First-principles data

* amorphous phase of InGaZnO$_4$ (270 K/ps quench), In atom (neighbours O at 2.11, 2.20, 2.22 and 2.49 Å; nearest metal Zn at 2.80 Å; 3.05 Å from the defect) with the most spin in its sphere at an O vacancy holding one H (charge 0; as H on metal; the missing O was bonded to 2 In and 2 Zn; nearest metals Zn at 1.7 Å, Zn at 1.7 Å, In at 2.7 Å, Ga at 3.0 Å and In at 3.2 Å): LAK on r2SCAN geometries (remark: not checked against measurements; a learned potential made the glass; the structure isn't a minimum in HSE06; it may ionize in a larger cell; the isotropic part lacks core polarization; this form is never the stable one in HSE06) isotropic hyperfine parameter a for In-115 5977 MHz, principal ¹¹⁵In hyperfine coupling constant of least magnitude 5885 MHz, ¹¹⁵In hyperfine interaction along the principal axis of second-strongest coupling 5893 MHz, ¹¹⁵In HFCC (largest-magnitude principal component) 6154 MHz